DFT results

At the r²SCAN + SOC level, mobile electrons in Be₂MgTe₃ in #9 shows a highest power factor over relaxation time (300 K) of 7.0 ×10¹⁰ W/(m K² s), a highest power factor over relaxation time (600 K) of 22 ×10¹⁰ W/(m K² s) and a highest power factor over relaxation time (900 K) of 39 ×10¹⁰ W/(m K² s). According to r²SCAN+rVV10 and r²SCAN, BiCa₂Ba₂AsO in #107 has a strongest infrared line of 277 cm-1, a strongest infrared line's intensity of 1564 km/mol, a total infrared intensity of 3472 km/mol and a highest polar longitudinal frequency of 344 cm-1. According to PBEsol + SOC, Sr2IrPt3Al4 in P-4m2 has a phonon energy below which half of the resistivity at 77 K lies of 9.5 meV. According to HSE06 + SOC, mobile electrons in InSb (indium antimonide) has a Seebeck coefficient at 900 K (doping 1e+18 per cm³) of -107 μV/K and a Seebeck coefficient at 900 K (doping 1e+19 per cm³) of -115 μV/K. According to r²SCAN+U, Ba2CoNbO6 in I4/mmm has a rms displacement along one axis at 298 K (Ba) of 0.074 Å, a rms displacement along one axis at 298 K (Co) of 0.070 Å, a rms displacement along one axis at 298 K (Nb) of 0.060 Å and a rms displacement along one axis at 298 K (O) of 0.081 Å. At the r²SCAN + SOC level, mobile electrons in BeCaB₂O₅ in #14 shows a Seebeck coefficient at 300 K (doping 1e+18 per cm³) of -477 μV/K, a Seebeck coefficient at 300 K (doping 1e+19 per cm³) of -282 μV/K, a Seebeck coefficient at 300 K (doping 1e+20 per cm³) of -116 μV/K and a Seebeck coefficient at 300 K (doping 1e+21 per cm³) of -43 μV/K. At the r²SCAN + SOC level, α-mercuric iodide shows a undoped conductivity over relaxation time (a, 600 K) of 2.5e-05 ×10¹⁸ per Ω m s, a undoped conductivity over relaxation time (a, 900 K) of 0.0025 ×10¹⁸ per Ω m s, a undoped conductivity over relaxation time (c, 600 K) of 1.9e-05 ×10¹⁸ per Ω m s and a undoped conductivity over relaxation time (c, 900 K) of 0.0019 ×10¹⁸ per Ω m s. According to r²SCAN, Ca2Mg2As2O in I4/mmm (at 300 K) has a cubic forces at classical thermal displacements percent of harmonic of 15, a four phonon percent of heat carrying phonons scattering of 10 and a tunnelling percent of conductivity of 3. At the r²SCAN+rVV10 level, SrCaMgP2 in Cmc21 shows a formation energy of -1.27 eV per atom. According to r²SCAN + SOC, Sn₂Zn₂Sb₃As in #5 (remark: The undoped crystal's own electrons and holes change the coefficient by 10 μV/K or more up to 10¹⁸ per cm³ at 300 K, up to 10¹⁹ at 600 K and up to 10²⁰ at 900 K, and the second set's often at heavier doping and lower temperature too. Those values, of which some even have their sign reversed, hang on the gap, and on giving electrons and holes the same relaxation time. r2SCAN usually makes a gap too narrow. HSE06 gives these bands a gap of 0.35 eV) has a undoped conductivity over relaxation time (300 K) of 0.20 ×10¹⁸ per Ω m s, a undoped conductivity over relaxation time (600 K) of 1.1 ×10¹⁸ per Ω m s and a undoped conductivity over relaxation time (900 K) of 2.8 ×10¹⁸ per Ω m s. At the HSE06 + SOC level, mobile holes (h⁺) in Sc₂BaF₈ in #12 (remark: The holes are so heavy that they may hop rather than move in bands, which the calculation assumes) shows a Seebeck coefficient at 300 K (doping 1e+18 per cm³) of 824 μV/K, a Seebeck coefficient at 300 K (doping 1e+19 per cm³) of 625 μV/K, a Seebeck coefficient at 300 K (doping 1e+20 per cm³) of 427 μV/K and a Seebeck coefficient at 300 K (doping 1e+21 per cm³) of 227 μV/K. According to r²SCAN, GaO in P41212 (at 300 K) has a median free path (heat carriers) of 83 nm, a median speed (heat carriers) of 2.8 km/s and a median lifetime (heat carriers) of 27 ps. At the r²SCAN+U level, Sr6YMn(BO3)6 in P-1 shows a rms displacement along one axis at 0 K (Sr) of 0.041 Å, a rms displacement along one axis at 0 K (Y) of 0.037 Å, a rms displacement along one axis at 0 K (Mn) of 0.038 Å, a rms displacement along one axis at 0 K (B) of 0.053 Å and a rms displacement along one axis at 0 K (O) of 0.060 Å. At the r²SCAN+U level, TiPdNi₂O₆ in #146 (absolute temperature 300 K) shows a frequency below which heat is carried (50%) of 79 cm-1 and a frequency below which heat is carried (90%) of 175 cm-1. At the r²SCAN level, half-Heusler YNiBi in F-43m shows an energy above hull of 0.0 meV/atom, a cohesive energy of 4.44 eV/atom, a density of 8.83 g/cm³ and a formation energy with spin-orbit coupling of -0.717 eV/atom. According to r²SCAN + SOC, BiInWO6 in P-31c has a undoped conductivity over relaxation time (a, 900 K) of 0.00033 ×10¹⁸ per Ω m s and a undoped conductivity over relaxation time (c, 900 K) of 0.00033 ×10¹⁸ per Ω m s. According to r²SCAN+U, CaNi(SO4)2 in C2/m (remark: has imaginary modes; without LO-TO splitting) has a highest zone-center phonon of 1256 cm⁻¹. At the r²SCAN+U level, Mg14ZnCoO16 in P4/mmm (at 300 K) shows a cubic forces at classical thermal displacements percent of harmonic of 13 and a four phonon percent of heat carrying phonons scattering of 6. According to r²SCAN + SOC, mobile electrons in NaLa(SO₄)₂ (sodium lanthanum sulfate) in #2 (remark: The electrons are so heavy that they may hop rather than move in bands, which the calculation assumes) has a highest power factor over relaxation time (300 K) of 0.33 ×10¹⁰ W/(m K² s), a highest power factor over relaxation time (600 K) of 0.21 ×10¹⁰ W/(m K² s) and a highest power factor over relaxation time (900 K) of 0.16 ×10¹⁰ W/(m K² s). At the r²SCAN level, perovskite praseodymium scandate (absolute temperature 300 K) shows a median free path (heat carriers) of 80 nm, a median speed (heat carriers) of 3.3 km/s and a median lifetime (heat carriers) of 20 ps. According to r²SCAN + SOC, mobile electrons in GaBaSbO₅ in #15 has a Seebeck coefficient at 900 K (doping 1e+18 per cm³) of -500 μV/K, a Seebeck coefficient at 900 K (doping 1e+19 per cm³) of -304 μV/K and a Seebeck coefficient at 900 K (doping 1e+20 per cm³) of -130 μV/K. At the r²SCAN+rVV10 and r²SCAN level, TiGeSe₄ in #36 shows a mean longitudinal polar phonon of 24 meV. At the r²SCAN+rVV10 level, CdAg₂SiSe₄ in #121 shows a highest phonon frequency of 427 cm-1, a highest longitudinal phonon frequency at gamma of 427 cm-1, a mean phonon frequency of 150 cm-1, a Debye temperature of the mean phonon frequency of 287 K, a widest phonon gap of 158 cm-1 and a zero point energy of 27.8 meV/atom. According to r²SCAN + SOC, AgErS₂ in #109 has a undoped conductivity over relaxation time (a, 900 K) of 0.0027 ×10¹⁸ per Ω m s and a undoped conductivity over relaxation time (c, 900 K) of 0.0018 ×10¹⁸ per Ω m s.